Simulation summary

am-SiO₂ with a surface OH concentration of 4.1 per nm², Nb atom (bonded to 5 Cl, and to O of the surface) of intact adsorbed NbCl5, adsorbate coverage of 0.69 per nm² | PBEsol ΔSCF on r²SCAN+rVV10 geometries (remark: its lab check passed, but had no case like this; one small patch, and a learned potential made the glass; the surface is metastable, as it has a lower form; its calibration, in a metal, may not carry over; less sure for a transition metal in a compound) | Nb 3d5/2 BE (vs. E_vac of the adsorbate-free surface, one-point calibration to experiment) 213.15 eV
gaseous niobium pentachloride (NbCl5), Nb atom (bonded to 5 Cl), isolated molecule | PBEsol ΔSCF on r²SCAN+rVV10 geometries (remark: its lab check passed, but lacked some of these elements; its calibration, in a metal, may not carry over; less sure for a transition metal in a compound) | Nb 3d5/2 BE (vs. E_vac, one-point calibration to experiment) 214.13 eV
gaseous pentakis(dimethylamido)niobium (Nb(NMe2)5), Nb atom (bonded to 5 N), isolated molecule | RPBE ΔSCF on r²SCAN+rVV10 geometries (remark: its lab check passed, but lacked some of these elements; its calibration, in a metal, may not carry over; less sure for a transition metal in a compound) | Nb 3d5/2 BE (vs. E_vac, one-point calibration to experiment) 209.82 eV
bare (110)-oriented niobium surface, surface Nb atom (bonded to 10 Nb; level with the surface's top heavy atom; one of 16 alike) | r²SCAN ΔSCF on r²SCAN+rVV10 geometries (remark: its lab check passed, but had no case like this) | niobium 3d5/2 electron binding energy below the Fermi level after calibration against a single experimental peak 202.59 eV | Nb 3d5/2 BE shift from the substrate signal 0.33 eV | initial-state Nb 3d5/2 chemical shift referenced to the substrate signal 0.45 eV | Nb 3d5/2 core-level shift from the substrate line (final-state part only) -0.12 eV